transition-state theory on optB88-vdW//r²SCAN+rVV10 (no better than guessing on published processes) predicts that the initial uptake of RuO4 after the inhibitor pivalic acid (100 Pa; a full layer wherever it stays) on bare TiN(100) versus amorphous SiO2 with 4.1 OH per nm² (precursor at 10 Pa) (remark: r2SCAN+rVV10 missed its lab check on sticking probabilities; first steps on ideal surfaces, not a film's selectivity; one patch of a glass that a learned potential made; the slab has a lower form; this approach missed its lab check on selectivity; uptake on TiN(100) is rough) has a log₁₀ of the uptake-rate ratio of TiN(100) to SiO2 at 250 °C of 1.9.